First-principles data

According to r²SCAN-L, Sc(Sn)[0] (site 1 of 3) in ScRu3Sn2 (space group #164) (36 atoms per supercell) has a DOS near EF (about ±0.4 eV) of 0.547 states/eV per atom.
According to MACE-MPA-0 (machine-learned potential), RbLi2AcBi2 (space group #164) has a lowest zone-center optical phonon frequency (negative if imaginary) of 33.96 cm⁻¹.
At the r²SCAN+rVV10 level, MnFe2Pt8 (space group #12) shows a computed band gap of 0.00 eV.
According to r²SCAN, the (110) surface of NiTeO4 (space group Imma) (8.5 Å film) (remark: not the ground state) has an ionisation energy of 6.21 eV.
According to HSE, Hg3ZnTe4 (space group #160) has a computed band gap of 0.27 eV.
At the HSE03 level, the (100) surface plane of MgIrGe (space group #129) (12.2 Å thick film) (remark: doubtful: it includes the strain energy of another functional's geometry) shows a specific surface energy of 1.37 J m⁻².
According to GGA-PBEsol, SrAuSbTe3 (space group #11) has a computed widest band gap in the vicinity of the Fermi level of 0.331 eV and a computed E_gap (HOMO-LUMO) of 0.331 eV.
According to r²SCAN, TiPt4Ni3Si8 (space group #6) has a unit-cell parameter a of 5.973 Å, a b lattice parameter of 3.490 Å and a c of 10.81 Å.
At the HSE level, ZrFeSb (space group P63mc) shows a net magnetization of 0.65 μB per atom.
According to r²SCAN, MgNiO2 (space group #187) has an atomic volume of 10.8 Å3/atom.
According to HSE, the (110) surface plane of TaW5 (space group #12) (12.0 Å thick film) has a vacuum work function of 4.06 eV.
At the r²SCAN level, Zr(Hf)[0] in MgHfZr6 (space group #123) (32 atoms per supercell) shows a DOS near EF (about ±0.4 eV) of 1.159 states/eV per atom.